Computed values

underdense amorphous InGaZnO₄ of density 5.24 g/cm³, O atom (neighbours Ga at 1.86 Å (which has 4 O), Ga at 1.92 Å (5 O), In at 2.09 Å (4 O); 2.96 Å from the defect) at an O vacancy holding one H (charge +1; as H on metal; the missing O was bonded to 2 In and 2 Zn; nearest metals Zn at 1.7 Å, In at 2.3 Å, Zn at 2.4 Å, In at 2.8 Å and Zn at 4.3 Å) by r²SCAN (remark: such values missed their lab check; a learned potential made the glass; includes a lasting rearrangement of the glass) -> ¹⁷O NMR quadrupolar coupling parameter C_Q 4.80 MHz, asymmetry parameter η of the electric field gradient tensor 0.61
Mn at the Σ7 (111) twist grain boundary in fcc Cu, substituting for Cu, 2.58 solute atoms per nm² by r2SCAN + Landauer transport (remark: this method missed its lab check on pure metals' clean boundaries; the solute changed the boundary's structure; the functionals differ widely on the added resistance; what a magnetic solute adds depends strongly on the functional; may not be converged) -> ΔγGB (specific resistance change from the clean GB) 0.056 fΩ m², resistance-area product 0.160 fΩ m², mean electron reflection probability 15.2 %, Landauer conductance per unit area 0.9465 ×10¹⁵ S/m²